First-principles data

formula, space group, theory, volume [Å³/atom]
In3P2As, Imm2, PET-OMAD-S (machine-learned potential), 26